DFT results

LAK ΔSCF on r2SCAN geometries run on amorphous InGaZnO4 with a low mass density of 5.53 g cm⁻³, O atom (neighbours Ga at 1.87 Å (which has 4 O), Zn at 2.02 Å (4 O), In at 2.24 Å (6 O), In at 2.50 Å (5 O); 3.08 Å from the defect) at interstitial H (charge -1; as H on metal; nearest metals Zn at 1.8 Å, In at 1.9 Å, Ga at 2.6 Å, Zn at 2.7 Å and Ga at 3.4 Å) (remark: not checked against measurements; a learned potential made the glass; usually not the lowest form at this charge; without the cell's charged background, about 0.2 eV higher per unit of positive charge) finished: core-level O 1s binding-energy shift (relative to its element's mean in the defect-free film) = 0.03 eV